When Ni3InSn2 [P6/mmm] is calculated with vdW-DF-cx, the calculated energy gap is 0.00 eV. When CaIn2SnO6 [R3] (at 12 GPa) is calculated with PET-OMat-S (machine-learned potential) (remark: without LO-TO splitting), the highest Γ-point phonon frequency is 637 cm^-1. When RhAlCu₆ [No. 123] is calculated with r²SCAN, the 300 K lattice-scattering resistivity in the basal plane is 6.076 μΩ-cm, the e-ph resistivity at 300 K (I ∥ c) is 7.412 μΩ-cm, the λ_ep is 0.134 and the electronic MFP λ_e (T = 300 K) is 23.53 nm. When Pt₂CuAl [No. 139] is calculated with HSE, the mean atomic volume is 13.8 Å³/atom. We ran PET-MAD-S 1.6 (machine-learned potential) on Ti₃GaC₂ MAX phase and found that its formation energy per atom is -0.96 eV/atom. When LaLuV2O8 [I-4m2] is calculated with HSE (remark: without LO-TO splitting), the highest Γ-point phonon frequency is 937 cm^-1. We ran SCAN+rVV10 on TiTaMo₃ [No. 42] and found that its calculated energy gap is 0.00 eV. When MoTa₂W₃ [No. 164] is calculated with PBEsol+DMFT, the calculated energy gap is 0.00 eV. When TiPtAg [No. 107] (cell parameters taken from TiNiAg) is calculated with SCAN+rVV10, the density of states within about 0.2 eV of the Fermi energy is 0.395 states/eV per atom and the mean Fermi velocity ⟨v_F⟩ is 4.358 10⁵ m/s. We ran r²SCAN on TaRhNi₂ [No. 139] (remark: doubtful: the average over energy may be far from the value at the Fermi level itself, and can even change the other way) and found that its density of states within about 0.2 eV of the Fermi energy is 0.764 states/eV per atom. We ran GGA-PBEsol on BaMgAl₃ [No. 119] (+2% [100] uniaxial strain, lateral dimensions fixed) and found that its lowest zone-center optical phonon frequency (negative if imaginary) is 103.6 cm^-1. We ran r²SCAN on hcp Pb [P63/mmc] (started as hcp) and found that its density of states within about 0.2 eV of the Fermi energy is 0.531 states/eV per atom, its mean Fermi velocity ⟨v_F⟩ is 12.08 10⁵ m/s, its G_Hill is 11.15 GPa, its Young's modulus E in the Hill approximation is 30.88 GPa, its Poisson's ratio from the Hill-averaged bulk and shear moduli is 0.385 and its longitudinal wave velocity of the polycrystalline aggregate is 2.314 km s⁻¹. In experiments on Pb (Fm-3m), the Young's modulus is 16 GPa and the longitudinal speed of sound is 1.96 km/s (298 K). In experiments on Pb (fcc, Fm-3m), the shear modulus is 5.59 GPa and the Poisson's ratio is 0.45.